{"compound": "monoclinic RbNa₂ScCl₆", "space_group": "C2, monoclinic", "method": "r2SCAN+rVV10", "net magnetization [μB/atom]": 0.00}
{"compound": "tetragonal Al₂SiTe", "space_group": "I4̄2d, tetragonal", "method": "r2SCANh", "net magnetization [μB/atom]": 0.00}
{"compound": "cubic ZrTa₃N₄", "space_group": "Pm3̄m, cubic", "method": "DFT-r2SCAN", "net magnetization [μB/atom]": 0.00}
{"compound": "orthorhombic CaMgAl", "space_group": "Imma, orthorhombic", "method": "DFT-r2SCAN", "net magnetization [μB/atom]": 0.00}
{"compound": "cubic Os₃Ge₇", "space_group": "Im3̄m, cubic", "method": "DFT-r2SCAN", "net magnetization [μB/atom]": 0.00}
{"compound": "ErPO4", "space_group": "I41/amd", "method": "DFT-r2SCAN", "remark": "4f moments left out", "net magnetization [μB/atom]": 0.00}
{"compound": "orthorhombic ScIrSi₂", "space_group": "Pnma, orthorhombic", "method": "DFT-r2SCAN", "net magnetization [μB/atom]": 0.00}
{"compound": "Ce6MgS12", "space_group": "R-3", "method": "r2SCAN+rVV10", "remark": "the magnetic order is undecided", "net magnetization [μB/atom]": 0.00}
{"compound": "rhombohedral Lu₆MoO₁₂", "method": "DFT-r2SCAN", "net magnetization [μB/atom]": 0.00}
{"compound": "monoclinic anhydrous magnesium oxalate", "space_group": "P2₁/c, monoclinic", "method": "DFT-r2SCAN", "net magnetization [μB/atom]": 0.00}
{"compound": "Cs2ZrCl4F2", "space_group": "C2/m", "method": "rev-vdW-DF2", "net magnetization [μB/atom]": 0.00}
{"compound": "rhombohedral Sc₃Te₂S₂", "space_group": "R3̄m, rhombohedral", "method": "DFT-r2SCAN", "net magnetization [μB/atom]": 0.00}
{"compound": "rhombohedral tetraaluminium tricarbide", "method": "DFT-HSE06", "net magnetization [μB/atom]": 0.00}
{"compound": "MgBe2Se3", "space_group": "Cmc21", "method": "DFT-r2SCAN", "net magnetization [μB/atom]": 0.00}
{"compound": "cubic Sc₃GaC", "space_group": "Pm3̄m, cubic", "method": "DFT-r2SCAN", "net magnetization [μB/atom]": 0.00}
{"compound": "cubic Ni₃Al₇", "space_group": "Im3̄m, cubic", "method": "DFT-PBEsol", "net magnetization [μB/atom]": 0.00}